First-principles data

Compound & Case & Functional & Remark & Result \\
\hline
gaseous Hf(MeCp)(NMe2)2 & name: bis(dimethylamido)(methylcyclopentadienyl)hafnium & B2GP-PLYP-D3(BJ)//ωB97X-D3(BJ) & not checked against measurements; more diffuse functions might bind the anion more & adiabatic electron affinity EA_ad 0.14 eV; vertical detachment energy (VDE) of the anion 0.22 eV \\
gaseous Zr(SiCl3)Cl2 & name: dichloro(trichlorosilyl)zirconium & ωB97M-V//ωB97X-D3(BJ) & not checked against measurements & adiabatic electron affinity (rearranged anion) 3.64 eV \\
gaseous SeH(SiMe3) & name: hydrido(trimethylsilyl)selenium & CCSD(T)//ωB97X-D3(BJ) & not checked against measurements; the ion is at best metastable & adiabatic electron affinity (anion is a weakly bound complex of fragments) -0.54 eV; VDE (anion optimizes to a loose complex of fragments) 1.45 eV \\
gaseous GaI & name: gallium monoiodide & B2GP-PLYP-D3(BJ)//ωB97X-D3(BJ) & not checked against measurements & adiabatic electron affinity EA_ad 0.45 eV \\
gaseous GaBr2(py) & name: dibromo(pyridine)gallium & ωB97M-V//ωB97X-D3(BJ) & not checked against measurements & adiabatic electron affinity (anion is a weakly bound complex of fragments) 2.55 eV \\
gaseous SiHCl2Br & name: bromodichlorosilane & B2GP-PLYP-D3(BJ)//ωB97X-D3(BJ) & not checked against measurements & adiabatic electron affinity EA_ad 0.63 eV; vertical detachment energy (VDE) of the anion 2.66 eV \\
gaseous ZnMe(SiH3) & name: methyl(silyl)zinc & CCSD(T)//ωB97X-D3(BJ) & not checked against measurements; the ion is at best metastable & adiabatic electron affinity EA_ad -0.09 eV; vertical detachment energy (VDE) of the anion 0.57 eV \\
gaseous RhI4 & name: rhodium tetraiodide & ωB97M-V//ωB97X-D3(BJ) & not checked against measurements; a ground state's spin is unsure & adiabatic electron affinity EA_ad 4.29 eV \\
gaseous Nb(SH) & name: (sulfanyl)niobium & B2GP-PLYP-D3(BJ)//ωB97X-D3(BJ) & not checked against measurements; a ground state's spin is unsure; spin-contaminated & adiabatic electron affinity EA_ad 0.84 eV; vertical detachment energy (VDE) of the anion 0.86 eV \\
gaseous GeEt3Cl & name: chlorotriethylgermane & PBE0-D3(BJ)//ωB97X-D3(BJ) & not checked against measurements; the ion is at best metastable; a dipole-bound anion wouldn't show in this basis & adiabatic electron affinity EA_ad -0.33 eV \\
gaseous TaH2F & name: fluorodihydridotantalum & PBE0-D3(BJ)//ωB97X-D3(BJ) & not checked against measurements; a ground state's spin is unsure & adiabatic electron affinity EA_ad 0.71 eV; vertical detachment energy (VDE) of the anion 1.08 eV \\
gaseous dmp & name: 3-dimethylaminopropyl radical & CCSD(T)//ωB97X-D3(BJ) & - & adiabatic electron affinity EA_ad 0.07 eV \\